crystal	symmetry	system	theory	remark	result
KBi(IO3)3(OH)	P-1	-	r²SCANh	-	calculated min. direct gap 4.44 eV; calculated E$_{g}$ (with SOC) 4.05 eV; density ρ 5.30 g/cc; energy relative to competing phases 10 meV per atom
Fe$_{3}$Co$_{2}$	I4/mmm	-	G₀W₀@PBEsol	-	PBEsol+G0W0 quasiparticle lifetime of electrons 2 eV above the Fermi level 2.9 fs; hot-electron inelastic scattering length at 2 eV by G0W0 starting from PBEsol 1.2 nm; hot-electron inelastic scattering length at 5 eV by G0W0 starting from PBEsol 1.1 nm; quasihole lifetime at 2 eV from one-shot GW on top of PBEsol 5.6 fs; hole IMFP at 2 eV from PBEsol-based G0W0 0.9 nm; ratio of majority-spin to minority-spin electron inelastic mean free paths at 2 eV (G0W0 on PBEsol) 24.7
Cu$_{2}$Be$_{5}$SiO$_{8}$	P2/m	-	r²SCAN+U	-	density ρ 4.36 g/cc; energy relative to competing phases 76 meV per atom
Zn3(PO4)2	P-1	-	HSE06 hybrid DFT	-	magnetic moment 0.00 μB/atom
CuAu-ordered Ga$_{0.5}$Al$_{0.5}$N	-	temperature: 300, grain: 20	HSE06 hybrid DFT	-	c-axis lattice thermal conductivity at 300 K from the Boltzmann transport equation with HSE06 122.88 W m-1 K-1
Sc6PdTe2	Pnma	-	r2SCAN meta-GGA	-	bulk modulus B$_{0}$ 74 GPa
alpha-platinum dioxide	P$\bar{3}$m1	-	rev-vdW-DF2	-	magnetic moment 0.00 μB/atom
Ra2Ba4Er3Pa3O18	C2/m	-	r²SCAN+rVV10	-	enthalpy of formation -3.71 eV per atom
Be$_{2}$Si$_{2}$C$_{3}$	I$\bar{4}$m2	-	r²SCAN+rVV10	-	G 219 GPa; Young's modulus 495 GPa
MoRe$_{3}$B$_{4}$	P3m1	-	r2SCAN meta-GGA	-	average volume per atom 10.6 Å3/atom
beta-hafnium oxide phosphate(100) slab	-	-	r2SCAN meta-GGA	-	E$_{surf}$ 0.64 J/m2
Sr$_{2}$TaO$_{4}$	I4/mmm	-	r2SCAN meta-GGA	-	density ρ 6.85 g/cc; energy relative to competing phases 88 meV per atom; crystal binding energy relative to isolated atoms 6.34 eV per atom; electronic DOS g(E$_{F}$) 0.26 per eV per atom
LiCa5BiS2F10	I4mm	-	HSE06 hybrid DFT	-	calculated bandgap energy 1.18 eV
AlTi$_{4}$Si$_{2}$N$_{8}$	R3m	-	r2SCAN meta-GGA	-	bulk resistivity times mean free path, ρ$_{0λ}$ 19.3 10⁻¹⁶ Ω m²; best-axis ρλ product 12.8 10⁻¹⁶ Ω m²; net transport spin polarization along the majority-spin direction 0.00 %
gallium antimonate (GaSbO$_{4}$)	Cmmm	-	r2SCAN meta-GGA	-	orientationally averaged coefficient of linear thermal expansion α$_{L}$ at 300 K from fully quasiharmonic r²SCAN calculations 5.4 10⁻⁶/K; percentage of the positive CTE contribution offset by negative-Grüneisen modes at 300 K (r2SCAN) 1 %; ratio of lattice thermal conductivity to coefficient of linear thermal expansion at 300 K (r2SCAN) 6.22 MW/m
Na5Cr3O6	R-3m	wavelength: 633, thickness: 10	r2SCAN meta-GGA	-	minimum plasma energy over polarizations 0.00 eV; ratio of the second-largest to the largest principal plasma energy 0.99; energy width ΔE of the transparent range above the lowest plasmon resonance 1.23 eV; R(633 nm) 18 %; Q$_{LSP}$ (−ε′/ε″) at 633 nm 0.00; L* 33
AlTi(BO$_{3}$)$_{2}$	P2/c	-	r²SCAN+U	the magnetic order is undecided	maximum local moment m$_{max}$ 0.73 μ_B; μ_0M_s 0.13 T; energetic preference for ferromagnetism over the lowest-lying alternative ordering 0.0 meV per magnetic atom
Ti$_{9}$B$_{2}$N$_{8}$	R$\bar{3}$m	-	r2SCAN meta-GGA	-	G 206 GPa; Young's modulus 499 GPa
LiTiO$_{2}$	Pmmn	-	r2SCAN meta-GGA	-	⟨σ$_{abs}$⟩/V over the 700–1350 nm band for a small sphere in H₂O 7.2 μm² per μm³; ⟨σ$_{abs}$⟩/V over the 400–700 nm band for a small sphere in H₂O 30.2 μm² per μm³
LiFe$_{2}$F$_{7}$	P2$_{1}$/c	-	r²SCAN+U	-	average volume per atom 11.4 Å3/atom
Hf2CN	P4/mmm	-	Ziman's formula (on r²SCAN's electron-phonon coupling, with PBEsol's spin-orbit correction)	-	r2SCAN phonon-limited temperature coefficient of resistivity α at 300 K with any correction for spin-orbit coupling 0.450 % per K
Sc2Al4WO12	R-3	(01-15) surface	r2SCAN meta-GGA	-	E$_{surf}$ 1.58 J/m2
K2LiVO4	P21	-	r2SCAN meta-GGA	-	G 11 GPa; Young's modulus 29 GPa
ordered YGa$_{0.5}$Al$_{2.5}$	Cmcm	-	r2SCAN meta-GGA	-	G 65 GPa; Young's modulus 153 GPa